Computed values

With DFT (LDA), we obtain for Na2LaBiSe4 (space group P2/m, #10) a calculated lowest direct band-gap energy E_dir of 1.691 eV.